compound & case & functional & remark & result \\
\hline
4H-carborundum & Mn interstitial (Mn$_{i}$), under the most favourable growth conditions for the dopant, Δμ_Mn = -0.39 eV relative to the elemental phase & r²SCAN with HSE06 band edges & a lower state may be missing; not checked against measurements & formation energy with Fermi level at valence band top (charge +2) 2.83 eV; formation energy with Fermi level at valence band top (charge +1) 3.82 eV; formation energy with Fermi level at valence band top (charge 0) 6.30 eV; formation energy with Fermi level at valence band top (charge -1) 8.90 eV; formation energy with Fermi level at valence band top (charge -2) 12.08 eV; formation energy with Fermi level at valence band top (charge -3) 15.64 eV \\
F/Mo$_{3}$Si(110) adlayer system with atomic F on the Si termination & 1.35 nm² surface supercell & rev-vdW-DF2 & not checked against measurements & mean formation energy per adsorbate (0.7 per nm², against F2(g)) -3.91 eV; mean formation energy per adsorbate (3.0 per nm², against F2(g)) -3.89 eV; mean formation energy per adsorbate (5.9 per nm², against F2(g)) -3.85 eV \\
β-Si$_{3}$N$_{4}$(0001) termination carrying 6.0 NH$_{2}$ + 6.0 NH per nm² & C atom (in C5H7O2, which has no bond to the surface; bonded to H and 2 C) of reacted acetylacetone (enol) (split into C5H7O2 (with no bond to the surface) and H (on N)), θ = 0.67 nm⁻² & HSE06 ΔSCF on r²SCAN+rVV10 geometries & not checked against measurements; other products may be lower & core-level C 1s binding-energy shift (relative to C bonded to H and 2 C in gaseous Hacac) -2.54 eV \\
reaction Pt(Cp)* → Pt(cyclo[CCHCHCHCH])* + H* on Si-terminated PtSi(011) (axes b < a < c) & - & optB88-vdW//rev-vdW-DF2 & this method puts whole depositions too far uphill & reaction energy (each species adsorbed separately) -0.26 eV \\